First-principles data

Pd5Cu2 intermetallic (No. 12)
functional: DFT (PBEsol)
near-Fermi-level density of states (DOS, window half-width ≈ 0.2 eV): 1.271 states/eV per atom

RhPd2 intermetallic, thin film exposing the (0001) face, about 14 Å thick ({111} on the underlying cubic axes), with Pt for the outermost Pd
functional: r2SCAN+rVV10
near-Fermi-level density of states (DOS, window half-width ≈ 0.2 eV): 1.131 states/eV per atom
spin polarization ratio near the Fermi energy: -30.82 %
largest local spin magnetic moment μ_spin: 1.380 Bohr magnetons

W5Mo2 (C2/m), (110) surface, 4.3 Å film
functional: vdW-DF-C09
near-Fermi-level density of states (DOS, window half-width ≈ 0.2 eV): 1.033 states/eV per atom

Mn2Fe3 (Fmmm), (010) surface, 3.9 Å film
functional: optB88-vdW
remark: doubtful
near-Fermi-level density of states (DOS, window half-width ≈ 0.2 eV): 1.030 states/eV per atom
spin polarization ratio near the Fermi energy: -13.10 %
largest local spin magnetic moment μ_spin: 2.594 Bohr magnetons

W2MoSi6 (I4/mmm)
functional: DFT (r2SCAN)
near-Fermi-level density of states (DOS, window half-width ≈ 0.2 eV): 0.073 states/eV per atom

hafnium tantalum carbide (HfTaC2) (No. 123), (1 1 0)-oriented surface, 4.5 Å film
functional: DFT (PBEsol)
near-Fermi-level density of states (DOS, window half-width ≈ 0.2 eV): 0.289 states/eV per atom

Zr6CN5(1 0 0) surface (No. 12), 4.8 Å film
functional: DFT-LDA
near-Fermi-level density of states (DOS, window half-width ≈ 0.2 eV): 0.458 states/eV per atom

B1 ZrN(1 1 0) surface, 8.0 Å film
functional: DFT (PBEsol)
near-Fermi-level density of states (DOS, window half-width ≈ 0.2 eV): 0.527 states/eV per atom